Calculated properties

non-crystalline Ga-Zn oxide of metal composition Ga:Zn = 2:1, Zn atom (bonded to 4 O; 3.79 Å from the defect) at an O vacancy (charge +2; the missing O was bonded to 2 Ga and 1 Zn; nearest metals Ga at 1.9 Å, Ga at 2.0 Å, Zn at 2.0 Å, Zn at 3.2 Å and Ga at 3.3 Å)
functional: HSE06 on r2SCAN geometries
remark: such values missed their lab check; a learned potential made the glass; includes a lasting rearrangement of the glass
⁶⁷Zn quadrupole coupling constant (C_Q): -18.3 MHz

amorphous InGaZnO_x (In/Ga/Zn molar ratio 2/1/3), Zn atom (bonded to 4 O; 3.47 Å from the defect) at an O vacancy holding two H (charge 0; as two H on metals; the missing O was bonded to 3 In and 1 Zn; nearest metals In at 2.0 Å, Zn at 2.3 Å, In at 2.5 Å, In at 2.5 Å and Zn at 2.6 Å)
functional: DFT-r2SCAN
remark: such values missed their lab check; a learned potential made the glass
⁶⁷Zn quadrupole coupling constant (C_Q): 25.6 MHz
quadrupole asymmetry parameter η: 0.86

non-crystalline In-Zn oxide of metal composition In:Zn = 1:5, Zn atom (bonded to 4 O at 1.90 to 1.97 Å), defect-free, melt-quenched sample 6
functional: r2SCAN with semicore states
remark: such values missed their lab check; a learned potential made the glass
⁶⁷Zn quadrupole coupling constant (C_Q): 21.1 MHz

amorphous In-Ga-Zn oxide (In:Ga:Zn = 1:1:2), Zn atom (bonded to 4 O; 3.70 Å from the defect) at an O vacancy (charge 0; the missing O was bonded to 1 Ga and 3 Zn; nearest metals Ga at 1.4 Å, Zn at 1.7 Å, Zn at 1.7 Å, Zn at 2.3 Å and Zn at 3.3 Å)
functional: HSE06 on r2SCAN geometries
remark: such values missed their lab check; a learned potential made the glass; the sign means little, as η is near 1
⁶⁷Zn quadrupole coupling constant (C_Q): 11.3 MHz

a-InGaZnO₄ obtained at a quenching rate of 3 K ps⁻¹, Zn atom (bonded to 4 O; 2.66 Å from the defect) at an O vacancy (charge +2; the missing O was bonded to 1 In, 1 Ga and 1 Zn; nearest metals In at 2.1 Å, Ga at 2.4 Å, Zn at 2.7 Å, Ga at 3.6 Å and Ga at 3.7 Å)
functional: HSE06 on r2SCAN geometries
remark: such values missed their lab check; a learned potential made the glass; includes a lasting rearrangement of the glass
⁶⁷Zn quadrupole coupling constant (C_Q): 37.4 MHz

amorphous In-Ga-Zn oxide (In:Ga:Zn = 1:3:6), Zn atom (bonded to 4 O; 3.43 Å from the defect) at an O vacancy holding one H (charge -1; as H on metal; the missing O was bonded to 2 Ga and 1 Zn; nearest metals Ga at 1.7 Å, Zn at 1.9 Å, Ga at 2.5 Å, Zn at 3.2 Å and Ga at 3.3 Å)
functional: DFT-r2SCAN
remark: such values missed their lab check; a learned potential made the glass; it may ionize in a larger cell; metals trap two of the electrons, and in HSE06 such forms are almost never as stable as charge +1; the sign means little, as η is near 1
⁶⁷Zn quadrupole coupling constant (C_Q): -34.1 MHz
quadrupole asymmetry parameter η: 0.96

non-crystalline Ga-Zn oxide of metal composition Ga:Zn = 1:5, Zn atom (bonded to 5 O; 3.17 Å from the defect) at an O vacancy with one H 2.4 Å away (charge -1; as H on metal; the missing O was bonded to 4 Zn; the metals nearest to the vacant site are Zn at 1.6 Å, Zn at 1.6 Å, Zn at 1.8 Å, Zn at 2.3 Å and Zn at 3.2 Å)
functional: DFT-r2SCAN
remark: such values missed their lab check; a learned potential made the glass; the structure isn't a minimum in HSE06; it may ionize in a larger cell; metals trap two of the electrons, and in HSE06 such forms are almost never as stable as charge +1
⁶⁷Zn quadrupole coupling constant (C_Q): -9.2 MHz
quadrupole asymmetry parameter η: 0.65

non-crystalline In-Zn oxide of metal composition In:Zn = 2:1, Zn atom (bonded to 4 O at 1.91 to 2.06 Å) (the higher in coupling of 2 such), defect-free, melt-quenched sample 5
functional: LAK on r2SCAN geometries
remark: such values missed their lab check; a learned potential made the glass
⁶⁷Zn quadrupole coupling constant (C_Q): 41.1 MHz

amorphous In-Ga-Zn oxide (In:Ga:Zn = 5:1:6), Zn atom (bonded to 4 O; 3.52 Å from the defect) at interstitial H (charge +1; as a hydroxyl; nearest metals Zn at 2.4 Å, Ga at 2.5 Å, In at 2.7 Å, In at 2.7 Å and In at 3.0 Å)
functional: DFT-r2SCAN
remark: such values missed their lab check; a learned potential made the glass; includes a lasting rearrangement of the glass
⁶⁷Zn quadrupole coupling constant (C_Q): 17.4 MHz
quadrupole asymmetry parameter η: 0.74

amorphous InGaZnO_x (In/Ga/Zn molar ratio 3/1/1), Zn atom (bonded to 4 O at 1.88 to 2.02 Å), defect-free, melt-quenched sample 6
functional: r2SCAN with semicore states
remark: such values missed their lab check; a learned potential made the glass
⁶⁷Zn quadrupole coupling constant (C_Q): 22.6 MHz

amorphous InGaZnO_x (In/Ga/Zn molar ratio 2/1/2), Zn atom (bonded to 4 O; 3.29 Å from the defect) at an O vacancy holding one H (charge +1; as H on metal; the missing O was bonded to 2 Ga and 1 Zn; nearest metals Ga at 1.7 Å, Zn at 2.1 Å, Ga at 2.8 Å, Zn at 2.9 Å and In at 3.4 Å)
functional: LAK on r2SCAN geometries
remark: such values missed their lab check; a learned potential made the glass; includes a lasting rearrangement of the glass
⁶⁷Zn quadrupole coupling constant (C_Q): 28.6 MHz

amorphous In-Zn oxide (In:Zn = 1:2), Zn atom (bonded to 5 O; to 4 O without the defect; 3.92 Å from the defect) at interstitial H (charge -1; as H on metal; nearest metals Zn at 1.6 Å, In at 1.8 Å, Zn at 2.4 Å, Zn at 2.9 Å and Zn at 3.1 Å)
functional: LAK on r2SCAN geometries
remark: such values missed their lab check; a learned potential made the glass; usually not the lowest form at this charge; the sign means little, as η is near 1
⁶⁷Zn quadrupole coupling constant (C_Q): -24.2 MHz

amorphous Ga-Zn oxide (Ga:Zn = 1:2), Zn atom (neighbours O at 1.86, 1.93, 2.15 and 2.16 Å; nearest metal Zn at 2.81 Å; 3.08 Å from the defect) at interstitial H (charge +1; as a hydroxyl; nearest metals Zn at 2.4 Å, Ga at 2.4 Å, Zn at 2.5 Å, Zn at 2.7 Å and Ga at 2.9 Å)
functional: HSE06 on r2SCAN geometries
remark: such values missed their lab check; a learned potential made the glass
⁶⁷Zn quadrupole coupling constant (C_Q): -37.1 MHz
quadrupole asymmetry parameter η: 0.21

amorphous InGaZnO_x (In/Ga/Zn molar ratio 4/1/1), Zn atom (bonded to 4 O; 2.46 Å from the defect) at an O vacancy holding two H (charge +2; as one H on metal and a hydroxyl; the missing O was bonded to 3 In and 1 Zn; nearest metals In at 2.1 Å, In at 2.3 Å, Zn at 2.3 Å, In at 2.6 Å and Ga at 3.3 Å)
functional: DFT-r2SCAN
remark: such values missed their lab check; a learned potential made the glass; the sign means little, as η is near 1
⁶⁷Zn quadrupole coupling constant (C_Q): -19.2 MHz
quadrupole asymmetry parameter η: 1

non-crystalline In-Zn oxide of metal composition In:Zn = 5:1, Zn atom (bonded to 4 O at 1.91 to 2.09 Å), defect-free, melt-quenched sample 3
functional: r2SCAN with semicore states
remark: such values missed their lab check; a learned potential made the glass
⁶⁷Zn quadrupole coupling constant (C_Q): -25.9 MHz

amorphous Ga-Zn oxide (Ga:Zn = 1:1), Zn atom (bonded to 4 O; 3.44 Å from the defect) at interstitial H (charge -1; as H on metal; nearest metals Zn at 1.7 Å, Zn at 1.7 Å, Ga at 2.6 Å, Ga at 3.0 Å and Zn at 3.4 Å)
functional: HSE06 on r2SCAN geometries
remark: such values missed their lab check; a learned potential made the glass; the structure isn't a minimum in HSE06; usually not the lowest form at this charge
⁶⁷Zn quadrupole coupling constant (C_Q): 21.3 MHz

amorphous InGaZnO_x (In/Ga/Zn molar ratio 1/3/2), Zn atom (bonded to 5 O; to 4 O without the defect; 2.46 Å from the defect) at interstitial H (charge +1; as a hydroxyl; nearest metals Ga at 2.3 Å, Ga at 2.4 Å, Zn at 2.5 Å, Zn at 2.9 Å and Ga at 3.1 Å)
functional: HSE06 on r2SCAN geometries
remark: such values missed their lab check; a learned potential made the glass; includes a lasting rearrangement of the glass; the sign means little, as η is near 1
⁶⁷Zn quadrupole coupling constant (C_Q): 8.8 MHz

amorphous InGaZnO_x (In/Ga/Zn molar ratio 1/1/4), Zn atom (bonded to 3 O and 1 H; to 4 O without the defect; 1.80 Å from the defect) at an O vacancy holding two H (charge +2; as one H on metal and a hydroxyl; the missing O was bonded to 1 In, 1 Ga and 2 Zn; nearest metals Ga at 1.9 Å, Zn at 2.0 Å, In at 2.6 Å, Ga at 3.3 Å and Zn at 3.5 Å)
functional: HSE06 on r2SCAN geometries
remark: such values missed their lab check; a learned potential made the glass; the structure isn't a minimum in HSE06
⁶⁷Zn quadrupole coupling constant (C_Q): -22.1 MHz

non-crystalline In-Zn oxide of metal composition In:Zn = 1:1, Zn atom (neighbours O at 1.99, 2.01 and 2.03 Å; H at 1.66 Å; nearest metal Zn at 2.77 Å; 1.66 Å from the defect) at an O vacancy with one H 4.1 Å away (charge -1; as H on metal; the missing O was bonded to 2 In and 2 Zn; the metals nearest to the vacant site are Zn at 1.6 Å, In at 1.8 Å, In at 2.5 Å, In at 3.1 Å and Zn at 3.3 Å)
functional: DFT-r2SCAN
remark: such values missed their lab check; a learned potential made the glass; metals trap two of the electrons, and in HSE06 such forms are almost never as stable as charge +1
⁶⁷Zn quadrupole coupling constant (C_Q): 20.2 MHz
quadrupole asymmetry parameter η: 0.77

non-crystalline In-Zn oxide of metal composition In:Zn = 1:3, Zn atom (neighbours O at 1.88, 1.89 and 1.90 Å; nearest metal Zn at 2.74 Å; 2.22 Å from the defect) at an O vacancy (charge +2; the missing O was bonded to 1 In and 3 Zn; nearest metals Zn at 2.2 Å, Zn at 2.2 Å, In at 2.6 Å, Zn at 2.6 Å and Zn at 3.5 Å)
functional: LAK on r2SCAN geometries
remark: such values missed their lab check; a learned potential made the glass
⁶⁷Zn quadrupole coupling constant (C_Q): 55.0 MHz
quadrupole asymmetry parameter η: 0.11

amorphous In-Ga-Zn oxide (In:Ga:Zn = 5:1:3), Zn atom (bonded to 5 O; 2.69 Å from the defect) at interstitial H (charge -1; as H on metal; nearest metals In at 1.8 Å, In at 2.0 Å, Zn at 2.5 Å, Zn at 2.7 Å and In at 2.9 Å)
functional: DFT-r2SCAN
remark: such values missed their lab check; a learned potential made the glass; usually not the lowest form at this charge
⁶⁷Zn quadrupole coupling constant (C_Q): -14.3 MHz
quadrupole asymmetry parameter η: 0.33

amorphous InGaZnO_x (In/Ga/Zn molar ratio 10/1/1), Zn atom (bonded to 4 O; 2.15 Å from the defect) at an O vacancy holding two H (charge 0; as two H on metals; the missing O was bonded to 2 Ga and 1 Zn; nearest metals Ga at 1.6 Å, Ga at 2.1 Å, Zn at 2.1 Å, Ga at 3.2 Å and In at 3.5 Å)
functional: HSE06 on r2SCAN geometries
remark: such values missed their lab check; a learned potential made the glass; includes a lasting rearrangement of the glass
⁶⁷Zn quadrupole coupling constant (C_Q): 23.6 MHz

amorphous InGaZnO_x (In/Ga/Zn molar ratio 3/1/2), Zn atom (bonded to 3 O; to 4 O without the defect; 1.80 Å from the defect) at an O vacancy (charge 0; the missing O was bonded to 1 In and 2 Zn; nearest metals Zn at 1.7 Å, Zn at 1.8 Å, In at 1.8 Å, In at 3.2 Å and Ga at 3.5 Å)
functional: LAK on r2SCAN geometries
remark: such values missed their lab check; a learned potential made the glass
⁶⁷Zn quadrupole coupling constant (C_Q): -10.3 MHz

amorphous InGaZnO_x (In/Ga/Zn molar ratio 2/3/1), Zn atom (bonded to 5 O; to 4 O without the defect; 2.40 Å from the defect) at interstitial H (charge -1; as a hydroxyl; nearest metals Zn at 2.4 Å, In at 2.5 Å, In at 2.5 Å, Ga at 2.7 Å and Ga at 2.7 Å)
functional: HSE06 on r2SCAN geometries
remark: such values missed their lab check; a learned potential made the glass; metals trap two of the electrons, and in HSE06 such forms are almost never as stable as charge +1
⁶⁷Zn quadrupole coupling constant (C_Q): 16.1 MHz